Simulation summary

compound & symmetry & system & functional & remark & result \\
\hline
amorphous HfO₂ with 6.7×10¹⁴ OH/cm² & - & reaction O-H* + HfCp(OMe)3 → O-Hf(OMe)3* + CpH (HfCp(OMe)3 = (cyclopentadienyl)trimethoxohafnium) at a full inhibitor layer of bis(dimethylamino)dimethylsilane (bound by SiMe2(NMe2)2 + H* → SiC4H12N* + C2H7N; 1.7 per nm²), less one molecule per cell,, 1.19 nm² cell & r²SCAN+rVV10 & not checked against measurements; one patch of a glass that a learned potential made & reaction energy (from the separated reactants to the adsorbed products) -1.37 eV; reaction energy (from the separated reactants to the separated products) -0.67 eV \\
nitrogen-on-oxygen substitutional defect in amorphous indium-gallium-zinc oxide (In:Ga:Zn molar ratio of 2:2:1) & - & at an O site originally bonded to Ga at 1.83 Å, Ga at 1.99 Å, In at 2.14 Å & r2SCAN & a learned potential made the glass; not checked against measurements, and a related check on crystals missed; a single hole may be bound too weakly; one site in one model & effective correlation energy U 0.86 eV \\
low-density amorphous InGaZnO₄ (5.53 g/cm³) & - & O atom (bonded to 2 Ga and 1 Zn; 2.67 Å from the defect) at interstitial H (charge -1; as H on metal; nearest metals In at 1.8 Å, In at 2.3 Å, Ga at 3.2 Å, Zn at 3.5 Å and Ga at 3.5 Å) & r2SCAN & such values missed their lab check; a learned potential made the glass; usually not the lowest form at this charge & quadrupole coupling C_Q of ¹⁷O 5.06 MHz; field-gradient asymmetry η 0.62 \\
bare Mo(110) & - & reaction [C6H5N]H* + Mo(NMe2)4 → [C6H5N]Mo(NMe2)3* + HNMe2 (Mo(NMe2)4 = tetrakis(dimethylamido)molybdenum) at a full inhibitor layer of aniline (bound by aniline → C6H6N* + ½ H2; 2.6 per nm²), less one molecule per cell,, 1.54 nm² cell & optB88-vdW//r²SCAN+rVV10 & not checked against measurements; an unconfirmed saddle & transition-state energy (relative to the separated reactants) -0.75 eV \\
*CH₂CHC(O)CHCHCHC → *CH₂CHC(O)CHCCHC + *H over Ni(111) & - & - & RPBE//rev-vdW-DF2 & close to its periodic image, so may depend on the cell's size & activation barrier from the adsorbed reactant 0.87 eV \\
gas-phase dissociation SnH2Et⁻ → SnH2 + C2H5⁻ & - & - & ωB97M-V//ωB97X-D3(BJ) & not checked against measurements & dissociation energy at 0 K 3.53 eV \\
the reaction Ti(C6H6)2(g) + AlH3(N(CH3)3)(g) → TiAl(s) + 11/6 C6H6(g) + N(CH3)3(g) + CH4(g) & - & - & r²SCAN+rVV10//rev-vdW-DF2 & this method missed its lab check, putting depositions too far uphill & electronic reaction energy -1.87 eV; reaction free energy with each gas at 1 bar (200 °C) -2.85 eV; reaction free energy with each gas at 1 bar (300 °C) -3.09 eV; reaction free energy with each gas at 1 bar (400 °C) -3.32 eV \\
gaseous ReO3 & - & name: rhenium trioxide & r²SCAN-D4//ωB97X-D3(BJ) & not checked against measurements & adiabatic ionization energy 10.47 eV; vertical electron affinity 3.01 eV; adiabatic electron affinity 3.24 eV; anion vertical detachment energy 3.42 eV \\
fcc Rh(111) / D022 Al3Nb(112) junction & - & listed from the bottom up, matched at 13:3 surface cells, strained by up to 2.4%, each crystal's close-packed rows turned from the last one's by 21° & r2SCAN & an idealized interface & interlayer spacing (between the lower Rh and the upper Al3Nb) 2.17 Å; shortest Rh-Al distance (between the lower Rh and the upper Al3Nb) 2.37 Å; shortest Rh-Nb distance (between the lower Rh and the upper Al3Nb) 2.43 Å \\
O vacancy that has trapped two H in amorphous In–Ga–Zn oxide of composition In:Ga:Zn = 1:4:1 & - & mean over sites & HSE06 (relaxed in HSE06) + transition-state theory with r²SCAN prefactors & a learned potential made the glass; not checked against measurements & log10 of the lowest-barrier hop's rate per second (charge 0, from two H on metals to H2, at 100 °C) -5.6; log10 of the lowest-barrier hop's rate per second (charge 0, from two H on metals to H2, at 250 °C) -0.2; log10 of the lowest-barrier hop's rate per second (charge 0, from two H on metals to H2, at 400 °C) 2.9 \\
B2 IrAl & - & r2SCAN structure & r²SCAN + Boltzmann transport with a constant mean free path & not checked against measurements & transverse orbital magnetoresistance Δρ/ρ (averaged over three axes, with field times mean free path at 100 T nm) 1.3 %; transverse orbital magnetoresistance Δρ/ρ (averaged over three axes, with field times mean free path at 1000 T nm) 43 %; longitudinal orbital magnetoresistance Δρ/ρ (averaged over three axes, with field times mean free path at 100 T nm) 0.16 %; longitudinal orbital magnetoresistance Δρ/ρ (averaged over three axes, with field times mean free path at 1000 T nm) 2.4 % \\
a-Si₃N₄ with an areal density of 4.3 per nm² for NH₂ and 4.3 per nm² for NH & - & reaction N-H* + HfCl4 → N-HfCl3* + HCl at a full inhibitor layer of butyltrihydroxysilane (bound by Si(nBu)(OH)3 + NH2* → SiC4H11O3* + NH3; 3.4 per nm²), less one molecule per cell,, 1.16 nm² cell & ωB97M-V//r²SCAN+rVV10 & not checked against measurements; its edge-sharing tetrahedra may be unusually reactive; one patch of a glass that a learned potential made; the reference layer relaxed to a lower form; the slab has a lower form & reaction energy (from the separated reactants to the adsorbed products) -0.14 eV \\
bilayer of α-In2Se3 (fourfold side down) on α-In2Se3 (fourfold side up) in AcBbA CbBaC stacking & - & sites lettered from the bottom, anions in capitals & rev-vdW-DF2 & not checked against measurements & interlayer shear mode of rigid layers 13.4 cm-1; interlayer breathing mode of rigid layers 20.6 cm-1 \\
single Ru adatom on the Cu(100) surface whose outermost layer is one-quarter Ti & - & - & PBEsol & not checked against measurements; a lower route may have been missed; the adatom is metastable, as it's lower once it enters or rearranges the surface; the added element's arrangement is assumed & hopping diffusion barrier in the easiest direction 1.199 eV \\
gas-phase reaction Si3H8 → SiH3SiH + SiH4 & - & - & a collision-limit estimate on r²SCAN-D4//PBE0-D3(BJ) with Lindemann falloff & not checked against measurements; the program warned about an electronic state & log10 of an upper bound on the rate constant in s⁻¹ (300 °C, in 100 Pa of N2) -4.8 \\
the gas-phase dissociative ionization e⁻ + AlMe(NH3) → AlMe + NH3⁺ + 2 e⁻ & - & - & CCSD(T)//ωB97X-D3(BJ) & not checked against measurements & thermochemical threshold energy at 0 K 10.55 eV \\
solid Pt(C9H5F5NO)2 (C9H5F5NO has SMILES [O-]C(=Cc1ccccn1)C(F)(F)C(F)(F)F) & - & molecular crystal, space group P21/c, 2 formula units per primitive cell, hypothetical packing copied from the Pd analogue & r²SCAN+rVV10//rev-vdW-DF2 & the same calculation in rev-vdW-DF2 missed its lab check on differences between like compounds & static sublimation energy (no vibrations) 177.1 kJ/mol; sublimation enthalpy at 298 K (estimated as the static energy minus 2RT) 172.1 kJ/mol \\
B₂H₆ adsorbed on the bare (0001) facet of Co & - & coverage 1.19 per nm², reacted: split into B2H5 (on Co) and H (on Co), 2 B-H bonds opened & RPBE & the same calculation in r2SCAN+rVV10 missed its lab check & reactive adsorption energy from the gas (negative if exothermic) -1.32 eV \\
CHCHCHCHCHCO adsorbed on the Rh (111) facet & - & - & rev-vdW-DF2 & - & shortest bond from adsorbate C to surface Rh 2.01 Å; shortest bond from adsorbate O to surface Rh 2.11 Å; longest C-C bond length within the adsorbate 1.46 Å; C-O bond length within the adsorbate 1.28 Å \\
an isolated pair of neutral Al and Sb atoms & - & lowest electronic state found, relative to the separate atoms & scalar-relativistic PBE0 & not checked against measurements & interaction energy (0.6 Å apart) 734.7 eV; interaction energy (0.7 Å apart) 455.6 eV; interaction energy (0.8 Å apart) 279.7 eV; interaction energy (0.9 Å apart) 172.6 eV; interaction energy (1 Å apart) 109.3 eV; interaction energy (1.1 Å apart) 71.29 eV \\
α-quartz SiO₂ & P3₂21 & aluminum–arsenic defect pair (Al_Si–As_Si), charge -1, spin 1/2, about C1 symmetry, nucleus: O with 1 Si at 1.61 Å and 1 As at 1.84 Å, 1.84 Å from the atom with the most spin & HSE06 & this charge is never the stable one & principal ¹⁷O hyperfine value (smallest in size) -98.2 MHz; principal ¹⁷O hyperfine value (middle in size) -98.6 MHz; principal ¹⁷O hyperfine value (largest in size) -209 MHz; core-polarization part of the isotropic ¹⁷O hyperfine coupling 28.9 MHz \\
Co segregated at the Σ5 (210)[001] symmetric tilt grain boundary in bcc Nb & - & substituting for Nb 3.4 Å from the boundary plane, one solute atom per 0.98 nm² & r2SCAN & this method missed its lab check; the two sides sheared, so it depends on the coverage & segregation energy from a substitutional site in bulk Nb (negative if bound) -0.06 eV \\
Nb₂Be₁₇ & R-3m & r2SCAN structure & PBEsol + Boltzmann transport with a constant mean free path & the same calculation in r2SCAN missed its lab check & apparent carrier density from the size of the mean Hall coefficient at 295 K 2.06 ×10²² cm⁻³; Hall mobility at 295 K per nm of mean free path 1.99 cm²/(V s) \\
the aqueous conversion of [Ni(C2H4NO2)(OH)(H2O)3] (octahedral, triplet, ligand bound by 1 amine N and 1 carboxyl O) to [Ni(C2H4NO2)(OH)(H2O)4] (octahedral, triplet, ligand bound by 1 amine N) & - & balanced by liquid water; ligand, in any protonation state: glycinate & ωB97M-V/SMD//B3LYP-D4 with no outer waters & not checked against measurements & standard Gibbs energy change at 25 °C 32.0 kJ/mol \\
CHCHCH adsorbed on Si-terminated IrSi(011) (axes b < a < c) & - & - & RPBE//rev-vdW-DF2 & the same calculation in rev-vdW-DF2 missed its lab check & formation energy (against CH4(g) and H2(g)) 3.82 eV \\
isolated neutral Cu–Zr atom pair & - & lowest electronic state found & scalar-relativistic r²SCAN & - & energy of the next electron configuration found above the lowest (1.3 Å apart) 0.31 eV; energy of the next electron configuration found above the lowest (1.4 Å apart) 0.20 eV; energy of the next electron configuration found above the lowest (1.5 Å apart) 0.24 eV; energy of the next electron configuration found above the lowest (1.6 Å apart) 0.24 eV; energy of the next electron configuration found above the lowest (1.8 Å apart) 0.03 eV; energy of the next electron configuration found above the lowest (2 Å apart) 0.02 eV \\
hydrogenated amorphous carbon (a-C:H) with 36% H (modelled as C96H54) & - & one Kr atom, at one cell's bottleneck, in a ring of 24 C atoms, centred 1.75 Å from the nearest atom of the undisturbed glass, closest contact Kr to H 2.17 Å, at the transition state & r²SCAN+rVV10 & the glass is a bond-switching model & Bader charge of Kr 0.00 e; largest displacement of an atom of the glass 0.79 Å; strain energy of the glass 0.89 eV \\
β-Ga₂O₃ & C2/m & native gallium interstitial, charge +2, spin 1/2, about Cs symmetry, nucleus: Ga with 4 O at 1.86 to 2.00 Å and 1 Ga at 2.49 Å, part of the defect, 2.49 Å from the atom with the most spin & DD-PBE0 on HSE06 geometries & this charge is never the stable one & quadrupole coupling eQVzz/h of ⁶⁹Ga -21.0 MHz; net spin on the atom (in its Voronoi cell) 0.177 electrons \\
aqueous-phase H₂O₂ oxidation of the SiH₂(SiH₃)-SiH₃ cluster model of Si at its Si-Si bond & - & 3 further explicit waters, etchant at 1 mol/L, multistep oxidation & ωB97M-V/C-PCM//B3LYP-D4 & this method missed its lab check; the change with temperature is unreliable & log10 of the Eyring rate per bond in s⁻¹ (80 °C, 1 mol/L of etchant) -10.1 \\
the second transition state in the aqueous cleavage of the Si-O bond of Si(OSiH3)3-OH (a cluster model of SiO2) by HF with H3O⁺ & - & 3 further explicit waters, etchant at 1 mol/L, its parts already together, associative path; at this point: H transfer & ωB97M-V/SMD//B3LYP-D4 & - & Si-O Wiberg bond order (bond to the leaving group) 0.56; intrinsic atomic orbital charge on the central Si 1.92 e; intrinsic atomic orbital charge on the leaving O -0.73 e \\
Ru₂Al₃ & I4/mmm & (001) top surface, current in that plane and perpendicular to [100], single crystal with fully diffuse surfaces & r²SCAN + a Boltzmann size-effect model & not checked against measurements; its bulk resistivity comes from a calculation that missed its lab check & square-wire resistivity at 295 K (5 nm wide) 20.6 μΩ cm; square-wire resistivity at 295 K (10 nm wide) 13.6 μΩ cm; square-wire resistivity at 295 K (20 nm wide) 9.92 μΩ cm \\
aqueous conversion of [CoF5(H2O)]²⁻ (octahedral, singlet) to [CoF5(H2O)]²⁻ (octahedral, quintet) & - & - & ωB97M-V/SMD//B3LYP-D4 with no outer waters & not checked against measurements; a species may have a lower form & standard Gibbs energy change at 25 °C -11.5 kJ/mol \\